Computed values

| compound | case | functional | remark | Ge 3d5/2 binding energy (referenced to the vacuum level of the adsorbate-free surface, calibrated to one measured line) [eV] | Ge 3d5/2 binding energy shift relative to the substrate peak [eV] |
|---|---|---|---|---|---|
| (2×1)-reconstructed Ge(100) surface with each dimer atom capped by one Cl | surface Ge atom (bonded to 3 Ge, and to N of the adsorbate; 1.8 Å below the adsorbate-free surface's top heavy atom) beside reacted Hf(NMe2)4 (turned into C8H24ClHfN4 (with Cl from the slab, on Ge)), surface concentration Γ = 0.78 nm⁻² | PBEsol ΔSCF on r2SCAN+rVV10 geometries | its lab check passed, but had no case like this; a 3p hole stands in for the 3d one; other products may be lower; less sure, as electrons probably drifted into a level that the hole pulls down | 35.61 | 0.41 |